Within WC, AlGa₂N₂P [Imm2, no. 44] (+1.5% biaxial strain in the (100) plane, other dimensions held) is found to have an energy relative to the unstrained cell of 6.631 meV/atom and a mean in-plane stress, positive in tension of 5.102 GPa.

Within GAM, In3Al2PSb4 [R3m] (+3% biaxial strain in the (0001) plane, other dimensions held) is found to have an energy relative to the unstrained cell of 15.84 meV/atom and a mean in-plane stress, positive in tension of 2.463 GPa.

CoGeV [P6₃/mmc, no. 194] (-2.4% biaxial strain in the (0001) plane) was studied in HSE06, where its energy relative to the unstrained cell equals 20.27 meV/atom and its mean in-plane stress, positive in tension equals -11.49 GPa.

Br₃HgLi [C2/m, no. 12] (+1% biaxial strain in the (001) plane) was studied in rVV10, where its energy relative to the unstrained cell equals 0.463 meV/atom and its mean in-plane stress, positive in tension equals 0.250 GPa.